Q: What does r2SCAN+rVV10 give for NbTe₃ (P2₁/m)?
A: The per-atom electron population of the occupied Nb(4d) states is 4.2, the barycentre of the filled part of the Nb 4d band referenced to the Fermi energy is -3.04 eV, the per-atom electron population of the occupied Te(5s) states is 1.8, the barycentre of the filled part of the Te 5s band referenced to the Fermi energy is -11.85 eV, the per-atom electron population of the occupied Te(5p) states is 4.1 and the barycentre of the filled part of the Te 5p band referenced to the Fermi energy is -3.57 eV.